First-principles data

Task: estimate the PBE result for GeSi2N4 (#6) (+1.5% strain along [100], no Poisson relaxation).
Answer: uniaxial stress, positive in tension 5.126 GPa

Task: estimate the r2SCAN result for CaZn2Cu3 (#65) (uniaxial strain ε = +3% along [100]).
Answer: uniaxial stress, positive in tension 2.400 GPa

Q: What does rev-vdW-DF2 give for PbSi3C3Sn (#156) (uniaxial strain ε = -1.5% along [11-20])?
A: The uniaxial stress, positive in tension is -3.640 GPa.

Task: estimate the PBE result for HfZrNi6 (#187) (uniaxial strain ε = +2% along [11-20]) (remark: doubtful).
Answer: uniaxial stress, positive in tension 3.931 GPa

Q: What does PBEsol give for Pb4SSe3 (P4/mmm) (-3% uniaxial strain along [001])?
A: The uniaxial stress, positive in tension is -5.044 GPa.

Task: estimate the PBEsol result for Hf2ZrTiO8 (#111) (-3% strain along [110], no Poisson relaxation).
Answer: uniaxial stress, positive in tension -10.04 GPa

Task: estimate the PBEsol result for Al2TiO5 (#36) (+3% strain along [010], no Poisson relaxation).
Answer: uniaxial stress, positive in tension 9.628 GPa

Task: estimate the r2SCAN result for ZnInAlO4 (Imma) (-4.5% uniaxial strain along [010], other dimensions held).
Answer: uniaxial stress, positive in tension -14.50 GPa

Q: What does PBEsol give for YLuO3 (#156) (+2.4% strain along [0001], no Poisson relaxation)?
A: The uniaxial stress, positive in tension is 4.432 GPa.

Q: What does PBEsol give for NdIr3B2 (#191) (uniaxial strain ε = -2.4% along [11-20]) (remark: doubtful: the cell may not be fully relaxed)?
A: The uniaxial stress, positive in tension is -6.006 GPa.

Task: estimate the PBEsol result for InCuO (#39) (uniaxial strain ε = -1.5% along [100]) (remark: doubtful).
Answer: uniaxial stress, positive in tension -0.275 GPa

Q: What does r2SCAN give for HfSiO4 (#3) (-2.25% strain along [010], no Poisson relaxation)?
A: The uniaxial stress, positive in tension is -2.898 GPa.